Computed values

* CHCCCH(a) → CHCCC(a) + H(a) on the Mo(321) facet: rev-vdW-DF2 (remark: not checked against measurements) reaction energy E_rxn, non-interacting separate adsorbates -0.37 eV
* CoSi2 (space group Fm-3m), fluorite-type structure, in biaxial tension in (111), equal strains in the plane, free along its normal: r2SCAN meta-GGA energy relative to the unstrained crystal at 0.8% in-plane biaxial strain 1.7 meV atom⁻¹, energy relative to the unstrained crystal at 2% in-plane biaxial strain 10.9 meV atom⁻¹, energy relative to the unstrained crystal at 4% in-plane biaxial strain 43.1 meV atom⁻¹
* neutral P atom interacting with a neutral Nb atom in vacuum, lowest electronic state found, the interaction energy over the bare nuclei's repulsion: scalar-relativistic r2SCAN (remark: not checked against measurements) screening function of the repulsive pair potential at 0.2 Å 0.253, screening function of the repulsive pair potential at 0.25 Å 0.193, screening function of the repulsive pair potential at 0.3 Å 0.152, screening function of the repulsive pair potential at 0.35 Å 0.123, screening function of the repulsive pair potential at 0.4 Å 0.101, screening function of the repulsive pair potential at 0.45 Å 0.0820
* *CH3I → *CH3 + *I on Mo3Si(110) (Si-terminated): rev-vdW-DF2 (remark: this method missed its lab check) reaction barrier measured from the adsorbed reactant 0.74 eV, transition-state energy relative to the gas-phase reactant -0.04 eV
* amorphous HfO2 with 6.7 OH per nm², reaction Ti(NMe2)4 → Ti(NMe2)3* + NMe2* (Ti(NMe2)4 = tetrakis(dimethylamido)titanium), 1.19 nm² cell, gas at 10 Pa: transition-state theory on ωB97M-V//r2SCAN+rVV10 (remark: r2SCAN+rVV10 missed its lab check on sticking probabilities; a lower path may exist; includes a rearrangement of the surface; one patch of a glass that a learned potential made; with estimated vibrations) log10 of the rate constant from the adsorbed state in s⁻¹ at 250 °C 3.1
* the gas-phase dissociation ReOF2 → ReF2 + O: CCSD(T)//ωB97X-D3(BJ) (remark: not checked against measurements; some of this molecule's thresholds have a large triples correction) D_0 6.71 eV
* zinc-blende InAs (space group F-43m, cubic), tantalum-on-indium substitution, charge +2, no free-carrier scattering, 1e20 defects/cm³: PBEsol (partly with r2SCAN force constants) + T-matrix and Boltzmann transport (remark: the same calculation in r2SCAN missed its lab check on dopants that give free carriers; the defect's scattering is probably a little low; the change in the bonds probably reaches beyond the atoms calculated; from a small supercell, whose images affect the defect strongly; the host's gap nearly or wholly closes in this functional) average phonon-defect scattering rate at 0.5 THz due to force-constant changes only 0.25 ns⁻¹, average phonon-defect scattering rate at 1 THz due to force-constant changes only 15 ns⁻¹, average phonon-defect scattering rate at 1.5 THz due to force-constant changes only 62 ns⁻¹, average phonon-defect scattering rate at 2 THz due to force-constant changes only 67 ns⁻¹
* H-terminated Si(100)-(2×1) (one H per dimer atom), C atom (in C3H7O; bonded to 3 H and C; one of 2 alike) of reacted acetone (turned into C3H7O (with H from the slab, on Si)), coverage 0.85 per nm²: r2SCAN ΔSCF on r2SCAN+rVV10 geometries (remark: not checked against measurements; other products may be lower) core-level C 1s binding-energy shift (relative to C bonded to 3 H and C in gaseous acetone) -1.65 eV, initial-state part of the C 1s shift (relative to C bonded to 3 H and C in gaseous acetone) -0.24 eV, final-state (screening) part of the C 1s shift (relative to C bonded to 3 H and C in gaseous acetone) -1.41 eV